crystal & space group & system & functional & remark & result \\
\hline
SnMgSiGeN4 & Cm & +1% biaxial strain in the (001) plane & mBJ & doubtful & hole mass (harmonic mean over directions) 0.739 m_e \\
GaAl$_2$BN$_4$ & Pmm2 & under an applied pressure of 8 GPa & r2SCAN & - & mean electron effective mass 0.32 m_e \\
1T-PdTe$_2$ & - & - & LDA & - & density of states within about 0.2 eV of the Fermi level 0.481 states/eV per atom; mean Fermi velocity 6.857 10⁵ m/s \\
GeSi$_8$C & Imm2 & - & PBE & doubtful & elastic Debye temperature 591.1 K \\
CoCu$_3$ & Cmmm & - & SevenNet-0 (machine-learned potential) & - & formation energy 0.1 eV/atom \\
Ge$_2$PtS$_3$Se$_3$ & - & 2D sheet, in-plane ε$_{xx}$ = ε$_{yy}$ = +2% & r2SCAN & doubtful & electron affinity 5.1 eV \\
Cu3ZnS4 & P3m1 & - & PW91 & - & density of states within about 0.2 eV of the Fermi level 0.665 states/eV per atom \\
TiNbAl$_6$ & C2/m & +2% equibiaxial strain in (100) & LDA & - & volume 16 Å³/atom \\